formula	system	theory	remark	result
Si0.5Ge0.5(100)-(2×1), with one H on each dimer atom	reaction Ge-H* + Si2H6 → Ge-SiH2(SiH3)* + H2, 1.22 nm² cell	r2SCAN+rVV10	one random arrangement of the alloy	H-H distance at the transition state (a bond that the reaction forms) 0.81 Å; Si-Ge distance at the transition state (a bond that the reaction forms) 3.65 Å; Ge-H distance at the transition state (a bond that the reaction breaks) 2.33 Å; Si-H distance at the transition state (a bond that the reaction breaks) 2.03 Å; lower bound on the transition state's imaginary frequency 354 cm-1
methyl-functionalized amorphous SiO2 (model of SiOCH) with 2.8 Si-CH3/nm² and 1.4 OH/nm²	reaction O-H* + AsH3 → O-AsH2* + H2, in-plane cell area 1.45 nm²	r2SCAN+rVV10	one patch of a glass that a learned potential made; the slab may have a lower form	H-H distance at the transition state (a bond that the reaction forms) 1.06 Å; As-O distance at the transition state (a bond that the reaction forms) 2.16 Å; O-H distance at the transition state (a bond that the reaction breaks) 1.16 Å; As-H distance at the transition state (a bond that the reaction breaks) 1.92 Å; lower bound on the transition state's imaginary frequency 1355 cm-1; zero-point correction to the transition-state energy (relative to the separated reactants) -0.08 eV